Computed values

Ca-doped polar orthorhombic ZrO₂ (Pca2₁) with Ca on 6.25% of cation sites and charge-compensating vacancies on 3.12% of O sites, (001) layer strained biaxially by 0%, random alloy modelled by a single Zr₃₀Ca₂O₆₂ SQS, no domain walls, long axis as 1 and polarization direction as 3, fluorite taken as the nonpolar reference / r²SCAN (remark: not checked against measurements; the polar phase is strongly distorted) / e33: 0.16 C m⁻² / e31: 0.40 C m⁻² / e32: -1.10 C m⁻² / e15: 0.11 C m⁻² / e24: 0.80 C m⁻²
polar orthorhombic HfO₂ (space group Pca2_1) with 6.25% of the cations replaced by Ba and 6.25% by W, 0 GPa, Hf₂₈Ba₂W₂O₆₄ quasirandom supercell, single configuration, single domain, 1-axis on the long axis, 3-axis on the polarization vector as defined from cubic fluorite / LDA (remark: not checked against measurements) / e33: -1.78 C m⁻² / e31: -1.87 C m⁻² / e32: -1.30 C m⁻² / e15: -0.18 C m⁻² / e24: 0.76 C m⁻²
Hf,C-codoped wurtzite Al₀.₆₇Sc₀.₃₃N with 8.33% of the cation sites occupied by Hf and 8.33% of the anion sites by C, zero external stress, random alloy modelled by one Al₂₈Sc₁₆Hf₄C₄N₄₄ SQS, no domain walls / LDA (remark: not checked against measurements) / e33: 3.56 C m⁻² / e31: -0.90 C m⁻² / e15: -0.18 C m⁻² / e31,f: -4.06 C m⁻²
Sc-doped polar orthorhombic ZrO₂ (Pca2₁) with Sc on 12.5% of cation sites and charge-compensating vacancies on 3.12% of O sites, (001) layer strained biaxially by +2%, random alloy modelled by a single Zr₂₈Sc₄O₆₂ SQS, no domain walls, long axis as 1 and polarization direction as 3, fluorite taken as the nonpolar reference / r2SCAN+rVV10 (remark: not checked against measurements; the polar phase is strongly distorted) / e33: -1.53 C m⁻² / e31: -1.72 C m⁻² / e32: -1.72 C m⁻² / e15: -0.26 C m⁻² / e24: 0.52 C m⁻²